DFT results

CaMg2 (space group P63/mmc, no. 194) by r2SCAN meta-GGA → density 1.74 g/cm³, energy above competing phases -65 meV/atom, states at Fermi level 0.50 per eV per atom
HgIn2Te4 (space group R3, no. 146) by r²SCAN+rVV10 → density 5.94 g/cm³, energy above competing phases 23 meV/atom, cohesive energy 2.65 eV/atom [experiment: HgIn2Te4 (defect chalcopyrite (uncertain), I-4): density = 6.3 g/cm³]
PbZrO3 (space group R3m, no. 160) by HSE06 hybrid DFT → density 7.85 g/cm³, energy above competing phases 41 meV/atom [experiment: PbZrO3 (Pbam): density = 8.3 g/cm³]
Cu3TeSe2 (space group Imm2, no. 44) by r2SCAN meta-GGA → density 6.10 g/cm³, energy above competing phases 22 meV/atom, cohesive energy 3.31 eV/atom, states at Fermi level 0.79 per eV per atom